cubic TiC, +1% (111) biaxial strain | DFT (PBEsol) | a: 4.314 Å | ρ$_{calc}$: 4.953 g/cm3 | average nearest-neighbor distance ⟨d$_{NN}$⟩: 2.157 Å | minimum distance from Ti to its nearest neighbors: 2.157 Å | longest Ti–X distance (X = first-shell neighbor): 2.157 Å | (111) out-of-plane strain: -0.630 %; vs expt.: unstrained TiC (Fm-3m): a = 4.32 Å, density = 4.91 g/cm³ (293 K)
W | DFT (PBE) | a: 3.182 Å | ρ$_{calc}$: 18.96 g/cm3 | average nearest-neighbor distance ⟨d$_{NN}$⟩: 2.755 Å | minimum distance from W to its nearest neighbors: 2.755 Å | longest W–X distance (X = first-shell neighbor): 2.755 Å; vs expt.: a = 3.157 Å (bcc (A2)), density = 19.3 g/cm³ (bulk)
wurtzite GaSb [P6$_3$mc], +1.2% [11-20] uniaxial strain | DFT (PBEsol) | a: 4.307 Å | c lattice constant: 7.090 Å | ρ$_{calc}$: 5.539 g/cm3 | average nearest-neighbor distance ⟨d$_{NN}$⟩: 2.644 Å | minimum distance from Sb to its nearest neighbors: 2.644 Å | longest Sb–X distance (X = first-shell neighbor): 2.657 Å; vs expt.: unstrained GaSb (cubic, F-43m): density = 5.61 g/cm³
In6P5As [C222], +1% biaxial strain in the (001) plane | DFT (PBEsol) | a: 5.969 Å | b: 17.89 Å | c lattice constant: 5.845 Å | ρ$_{calc}$: 4.887 g/cm3 | average nearest-neighbor distance ⟨d$_{NN}$⟩: 2.559 Å | minimum distance from In to its nearest neighbors: 2.553 Å
WMoCSi [Pmm2], -0.5% (100) biaxial strain | DFT (PBE) | a: 2.957 Å | b: 3.044 Å | c lattice constant: 5.743 Å | ρ$_{calc}$: 10.27 g/cm3 | average nearest-neighbor distance ⟨d$_{NN}$⟩: 2.290 Å | minimum distance from Mo to its nearest neighbors: 2.213 Å
Ru$_4$Ir$_3$ [P3m1], -0.75% [11-20] uniaxial strain | DFT (PBEsol) | a: 2.706 Å | c lattice constant: 30.16 Å | ρ$_{calc}$: 17.11 g/cm3 | average nearest-neighbor distance ⟨d$_{NN}$⟩: 2.633 Å | minimum distance from Ir to its nearest neighbors: 2.642 Å | longest Ir–X distance (X = first-shell neighbor): 2.727 Å
NbVO$_5$ [Pmn2$_1$], -2% [010] uniaxial strain | r2SCAN meta-GGA | a: 3.708 Å | b: 3.925 Å | c lattice constant: 12.41 Å | ρ$_{calc}$: 4.117 g/cm3 | average nearest-neighbor distance ⟨d$_{NN}$⟩: 1.771 Å | minimum distance from Nb to its nearest neighbors: 1.784 Å
EuInO2Cl [Cmcm] | PBE+U | a: 6.120 Å | b: 11.75 Å | c lattice constant: 6.047 Å